[DFT (PBEsol)] Ga4VNbSc2Sb4 (space group C222): E_f = -0.31 eV per atom
[DFT (PBE)] YBaAs (space group I4/mmm): E_f = -0.66 eV per atom
[DFT (PBE)] Na4PNI2 (space group P3m1): E_f = -0.68 eV per atom
[DFT (PBEsol)] ScLiF4 (space group R-3m): E_f = -3.53 eV per atom
[DFT-LDA] In4GaP5 (space group Imm2): E_f = -0.25 eV per atom
[revTPSS] Sb2STe2 (space group Cm) (remark: doubtful: it includes the strain energy of another functional's geometry): E_f = -0.13 eV per atom
[DFT (PBEsol)] Sr2HfTiO6 (space group I4/m): E_f = -3.31 eV per atom
[rev-vdW-DF2] Si3C2 (space group Imm2): E_f = 0.44 eV per atom
[DFT-LDA] 4H-SiC (space group P63mc), started as P63mc (form 2): E_f = -0.28 eV per atom [observed: formation enthalpy = -66.6 kJ/mol (4H)]
[SevenNet-0 (machine-learned potential)] PtNi7Ge7Si (space group Cm): E_f = -0.35 eV per atom
[r2SCAN meta-GGA] GaTiO3 (space group R3c) (remark: doubtful: it includes the strain energy of another functional's geometry): E_f = -2.50 eV per atom
[DFT (PBEsol)] Ni3Au (space group R-3m): E_f = 0.18 eV per atom